{"compound": "AbA AcB-stacked antiparallel heterobilayer of HfS2 on H-MoTe2", "system": "sites lettered from the bottom, anions in capitals, strained to a common lattice", "method": "r2SCAN+rVV10", "remark": "not checked against measurements; rough, as the gap is nearly or fully closed", "relative energy with respect to AbA BaC stacking [meV per unit cell]": 66.32, "interlayer distance between facing atomic planes [Å]": 3.880, "potential step (top vacuum minus bottom vacuum) [mV]": -168.6}
{"compound": "an antiparallel bilayer of PtS2 on H-MoTe2 with its upper layer shifted 1/6 of the cell's long diagonal from AbA AcB stacking", "system": "sites lettered from the bottom, anions in capitals, strained to a common lattice, AbA BaC is at 1/3", "method": "r2SCAN+rVV10", "remark": "not checked against measurements", "relative energy with respect to AbA BaC stacking [meV per unit cell]": 57.66, "interlayer distance between facing atomic planes [Å]": 3.658, "potential step (top vacuum minus bottom vacuum) [mV]": -174.9}
{"compound": "a bilayer of PtSSe (S-Pt-Se from the bottom) on H-MoTe2 midway between AbA BaC and AbA CbA stacking", "system": "sites lettered from the bottom, anions in capitals, strained to a common lattice", "method": "rev-vdW-DF2", "remark": "not checked against measurements; sensitive to the choice of valence shells", "relative energy with respect to AbA BaC stacking [meV per unit cell]": 23.46, "interlayer distance between facing atomic planes [Å]": 3.206}
{"compound": "antiparallel bilayer of MgCl2 on H-MoTe2 in AbA CbA stacking", "system": "sites lettered from the bottom, anions in capitals, strained to a common lattice", "method": "r2SCAN+rVV10", "remark": "not checked against measurements", "relative energy with respect to AbA BaC stacking [meV per unit cell]": 6.91, "interlayer distance between facing atomic planes [Å]": 3.498, "potential step (top vacuum minus bottom vacuum) [mV]": 173.6, "interlayer shear frequency ω_S in the rigid-layer model [cm-1]": 14.3, "ω_LBM (rigid layers) [cm-1]": 32.6, "sheet density of electrons donated by the lower layer to the upper layer [×10¹² cm⁻²]": -3.83}
{"compound": "an antiparallel bilayer of ZrS2 on H-MoTe2 in AbA CbA stacking", "system": "sites lettered from the bottom, anions in capitals, strained to a common lattice", "method": "HSE06-D3(BJ) on r2SCAN+rVV10 geometries", "remark": "not checked against measurements; sensitive to the layer spacing, which this method didn't relax", "relative energy with respect to AbA BaC stacking [meV per unit cell]": -27.35}
{"compound": "AbA AcB-stacked antiparallel heterobilayer of SnS2 on H-MoTe2", "system": "sites lettered from the bottom, anions in capitals, strained to a common lattice", "method": "optB86b-vdW", "remark": "not checked against measurements; rough, as the gap is nearly or fully closed; sensitive to the choice of valence shells", "relative energy with respect to AbA BaC stacking [meV per unit cell]": 92.73, "interlayer distance between facing atomic planes [Å]": 3.876}